Calculated properties

According to HSE06, GaB2N3 [Cmc21, orthorhombic] has an average volume per atom of 7.3 Å^3/atom.
According to r2SCAN+rVV10, TlLaTe2 [R-3m] has an average volume per atom of 37.3 Å^3/atom.